Calculated properties

Within r2SCAN, an O vacancy with added 2 H near the interface of SiO2 on the polar faces of GaN (0.7 Å into the amorphous SiO2 from interface 1, the Ga face, (0001), of GaN against SiO2) (remark: one site in one model; a metastable level in HSE06; the passivant doesn't stay bonded at the defect; the same calculation in HSE06 missed its lab check) is found to have a transition level above valence band of GaN (+4/+3) of 1.25 eV.
Cl loss from MoCl4* to give MoCl3* and Cl* on the Si-terminated (112) facet of tetragonal-phase MoSi2 already carrying 5.6 I adatoms per nm² (cell cross-section 1.24 nm^2) was studied in RPBE//rev-vdW-DF2 (remark: the barrier may be too high, as the path starts above the reactants' lowest state; the saddle has no imaginary mode on a rigid slab; the surface itself rearranges; the layer rearranges into a higher form than its reference, and a lower one may exist; the search may have missed a lower arrangement of the layer), where its energy of the transition state relative to the gas-phase reactant equals 3.11 eV and its energy of the transition state less that on the clean surface, both relative to the gas equals 4.32 eV.
La–Sc co-doped polar o-phase ZrO2 (Pca2_1) with La on 3.12% and Sc on 3.12% of cation sites, compensated by vacancies on 1.56% of O sites (zero stress, single Zr30LaScO63 SQS, single domain, axis 1 ∥ long axis, axis 3 ∥ P (fluorite reference)) was studied in r2SCAN+rVV10 (remark: not checked against measurements), where its elastic constant C11 equals 359 GPa, its elastic constant C22 equals 360 GPa, its elastic constant C33 equals 359 GPa, its elastic constant C23 equals 117 GPa, its elastic constant C13 equals 108 GPa and its elastic constant C12 equals 139 GPa.
GaP (F-43m) with O replacing 3.12% of the P atoms (7.7×10²⁰ cm⁻³) (neutral dopants arranged periodically, fixed undoped r2SCAN cell, without spin-orbit interaction) was studied in LAK on r2SCAN geometries (remark: not checked against measurements), where its dopant scattering potential for electrons (rms matrix element times cell volume, between states 1.15 Å⁻¹ apart and 0.03 eV from the band edge) equals 30 eV Å³.
The etch step CF4(g) → CF3 (on 3 Mo) + F (on 1 Mo) (CF4 breaking its C-F bond) on Mo2N(001) (β phase, bare surface) (1.44 nm^2 surface supercell) was studied in transition-state theory on r2SCAN+rVV10 (remark: not checked against measurements; its electronic state is in doubt; r2SCAN+rVV10's magnetism here may be an artefact; the surface is metastable, as it has a lower form), where its log10 of the rate of crossing the barrier in s⁻¹ (from the gas at 1 Torr, per free site, 25 °C) equals -8.7, its log10 of the rate of crossing the barrier in s⁻¹ (from the gas at 1 Torr, per free site, 250 °C) equals -3.5, its log10 of the rate of crossing the barrier in s⁻¹ (from the gas at 1 Torr, per free site, 600 °C) equals -0.5, its log10 of the rate constant of crossing the barrier in s⁻¹ (from the adsorbed state, 25 °C) equals -2.9, its log10 of the rate constant of crossing the barrier in s⁻¹ (from the adsorbed state, 250 °C) equals 3.9 and its log10 of the rate constant of crossing the barrier in s⁻¹ (from the adsorbed state, 600 °C) equals 7.6.
Within r2SCAN+rVV10, PH3 on a β-Si3N4(10-10) substrate with NH2 and NH areal densities of 4.5 and 4.5 nm⁻², respectively (molecular adsorption, coverage 0.76 nm⁻²) is found to have a deformation energy of the surface of 0.02 eV, a deformation energy of the adsorbate of 0.00 eV, an interaction energy of the deformed adsorbate and surface of -0.34 eV, a nonlocal dispersion term of the adsorption energy of -0.17 eV, a zero-point energy change on adsorption of 0.04 eV and a highest harmonic wavenumber of the adsorbate of 2398 cm-1.
Within a mean-field microkinetic model on optB88-vdW//rev-vdW-DF2 (worse than guessing on published processes), thermal ALD of Cu on Cu(111) from Cu(P(CH3)3)(acac), then SiH(CH3)3 (doses: 10 Pa for 2 s then 100 Pa for 10 s, with 5 s purges, acac: acetylacetonate) (remark: this model missed its lab check; the model has no sink for the precursor's carbon, so any that stays limits growth; no sign that the precursor is stable; near this end, growth that counts as self-limited may still rise with the dose; near this end, a gap in growth may be false, as a full layer can jam in the model) is found to have a highest temperature of the ALD window (scanned from 50 to 400 °C) of 275 °C.
Within DD-r2SCAN, Ag on Si's site in zinc-blende SiGe in F-43m (an ordered alloy, net spin 2 μB at charge +1 and 1 μB at charge 0) (remark: the spin is unsure) is found to have a mass-weighted displacement ΔQ between the charge states (+1/0) of 1.24 amu^½ Å and a largest displacement of an atom between the charge states (+1/0) of 0.05 Å.
An O atom (bonded to 3 In; 3.12 Å from the defect) at an O vacancy (charge +2; the missing O was bonded to 2 In and 1 Ga; nearest metals Ga at 2.6 Å, In at 2.6 Å, In at 2.8 Å, In at 3.2 Å and In at 3.4 Å) in amorphous ternary oxide containing indium and gallium in a mole ratio of 2 to 1 was studied in LAK on r2SCAN geometries (remark: such values missed their lab check; a learned potential made the glass; includes a lasting rearrangement of the glass), where its quadrupole coupling C_Q of ¹⁷O equals 5.49 MHz.
the aqueous cleavage of the Si-O bond of Si(OH)3-OB(OH)2 (a cluster model of borosilicate glass) by two HF (associative route in 1 M pre-associated etchant with 3 extra explicit solvent waters) was studied in LC-ωPBE-D3(BJ)/SMD//B3LYP-D4 (remark: this method missed its lab check; in ωB97M-V/SMD it lies below a neighboring minimum, so is no barrier from that side), where its Gibbs energy of the second transition state relative to the separated reactants (H transfer, 25 °C) equals 32.9 kJ/mol.
HfO2:Nd (Pca2₁, 6.25% cation-site substitution, 1.56% of O sites vacant for charge balance) ((001)-oriented film at 0% epitaxial strain, biaxial, one Hf30Nd2O63 special quasirandom structure, uniform switching in which polar layers become spacers and vice versa) was studied in r2SCAN+rVV10 (remark: 4f levels left out), where its volume per cation site (at the transition state) equals 34.03 Å³ and its calculated band gap (at the transition state) equals 3.80 eV.
Within PBEsol, grain-boundary diffusion of interstitial B along the Σ3 (111)[1-10] STGB of CsCl-type NiAl (remark: not checked against measurements) is found to have a migration barrier (along [1-10]) of 0.43 eV, a migration barrier (along [11-2]) of 0.43 eV, a migration barrier in the easiest direction minus the bulk's of 0.28 eV and a migration barrier in the easiest direction minus the bulk's, plus the segregation energy of -1.15 eV.
Within HISS, a single oxygen vacancy flanked by 2 N that substitute for 2 O, near the interface of amorphous Al2O3 on amorphous InGaZnO4 (d_int = 2.4 Å (in a-InGaZnO4, from interface #1)) (remark: one site in one model; shallow levels aren't counted; involves a charge at which two N have bonded as N2 or its anion; a nearby site is lower; a lower state of another sort isn't counted; the defect moves or rebonds away from this site; includes a wider rearrangement of the stack) is found to have a stable charge with the Fermi level at the VBM of amorphous InGaZnO4 of 6 e.
Within r2SCAN+rVV10, a shorted capacitor of wurtzite GaN (0001) between IrO2-ended SrIrO3(001) electrodes (8 cation planes thick, cubic perovskite SrIrO3 strained to fit the film, single domain, at the interface that the polarization points away from) (remark: not checked against measurements; an electrode reconstructed; an interface reacted) is found to have a distance from the film's outermost cations to the electrode's first plane of 2.63 Å, a buckling of the electrode's first plane of 2.95 Å, a Bader charge of the nearer half of the electrode of -0.73 e/nm², a mean Bader charge of the film's outermost N of -1.20 e and a greatest height of the film's N beyond its outermost cations of 1.96 Å.
Within DD-RSH-CAM, the point defect Ni_Al in ordered Ga0.75Al0.25P in P-43m, #215 (atomically ordered alloy) is found to have a distance from the Ni atom to its nearest neighbour, P (charge 0) of 2.36 Å, a displacement of the Ni atom from the lattice site (charge 0) of 0.07 Å, a distance from the Ni atom to its nearest neighbour, P (charge -1) of 2.36 Å and a displacement of the Ni atom from the lattice site (charge -1) of 0.10 Å.
the gas-phase dissociative electron attachment e⁻ + Cr(CO)5(PF3) → Cr(CO)5 + PF3⁻ was studied in ωB97M-V//ωB97X-D3(BJ) (remark: not checked against measurements), where its thermochemical threshold energy at 0 K equals 2.02 eV.
the reaction Ru(CH3)Cp(CO)2* → Ru(CH3)Cp(CO)* + CO* on Ru(0001) precovered with 10.1 O per nm² (1.59 nm² cell) was studied in rev-vdW-DF2 (remark: this method missed its lab check on clean surfaces' barriers), where its activation barrier from the adsorbed reactant equals 0.18 eV, its energy of the transition state relative to the gas-phase reactant equals -1.06 eV and its energy of the transition state less that on the clean surface, both relative to the gas equals 1.58 eV.
Within RPBE on r2SCAN geometries, the point defect In_C in molybdenum monocarbide in P-6m2, #187 (remark: not checked against measurements) is found to have a solution energy (against bulk In and diamond) of 9.20 eV.
A Cl atom (bonded to Si of the surface) of reacted MoO2Cl2 (split into ClMoO2 (on Si) and Cl (on Si)) on bare Si(111), with adatoms and rest atoms (2×2) (0.65 nm⁻² coverage) was studied in PBEsol ΔSCF on r2SCAN+rVV10 geometries (remark: its lab check passed, but had no case like this; the real surface's full reconstruction is left out; other products may be lower; less sure, as electrons probably drifted into a level that the hole pulls down), where its core-level Cl 2p3/2 binding energy (from the vacuum level of the adsorbate-free surface, calibrated to one measured line) equals 203.82 eV.
The point defect Li_Ge in diamond-cubic germanium was studied in r2SCAN with HSE06 band edges (remark: a further charge may be stable; this method missed its lab check), where its highest stable charge equals 0.00 e.
monoclinic P21/c Hf0.5Zr0.5O2(101) (at a water chemical potential of -1.5 eV relative to the isolated molecule at 0 K, lowest termination found) was studied in r2SCAN+rVV10 (remark: not checked against measurements), where its water coverage equals 4.9 H2O per nm².
Within HSE06//r2SCAN+rVV10, the reaction H(surface) + 1/2 Br2(g) → Br(surface) + 1/2 H2(g) on diamond(100)-(2×1), with one H on each dimer atom, after replacing 11.9 H per nm² by Br (1.01 nm^2 surface supercell) (remark: r2SCAN+rVV10 missed its lab check on metals; a rebuilt layer, which a real surface needn't reach) is found to have a mean reaction energy (from zero up to this coverage) of 1.65 eV.
CdPt2Ca2 in Immm, #71 was studied in r2SCAN + Boltzmann transport (remark: this method missed its lab check), where its phonon-limited resistivity at 295 K (along a) equals 8.74 μΩ cm, its phonon-limited resistivity at 295 K (along b) equals 10.4 μΩ cm, its phonon-limited resistivity at 295 K (along c) equals 14.1 μΩ cm and its phonon-limited resistivity at 295 K (averaged over directions) equals 10.7 μΩ cm.
An O atom (neighbours In at 2.12 Å (which has 5 O), In at 2.14 Å (5 O), Zn at 2.15 Å (4 O), In at 2.19 Å (5 O); 2.6 Å from the defect) at an O vacancy with one H 3.6 Å away (charge -1; as H on metal; the missing O was bonded to 1 In and 3 Zn; the metals nearest to the vacant site are In at 2.0 Å, Zn at 2.1 Å, In at 2.4 Å, In at 2.6 Å and Zn at 3.1 Å) in amorphous ternary oxide containing indium and zinc in a mole ratio of 1 to 1 was studied in LAK ΔSCF on r2SCAN geometries (remark: not checked against measurements; a learned potential made the glass; it may ionize in a larger cell; metals trap two of the electrons, and in HSE06 such forms are almost never as stable as charge +1; without the cell's charged background, about 0.2 eV higher per unit of positive charge), where its core-level O 1s binding-energy shift (relative to its element's mean in the defect-free film) equals 0.27 eV.